Simulation summary

Crystal & System & Functional & Remark & Mean E_seg per solute from the lowest-energy site in bulk Mo, negative if bound [eV] \\
\hline
C at the asymmetric 35.4° grain boundary (1 -4 1)/(-11 -4 5) (Σ27) in bcc Mo & lowest arrangement found, 6.33 solute atoms per nm² & PBEsol & not checked against measurements; the solute changed the boundary's structure & -2.19 \\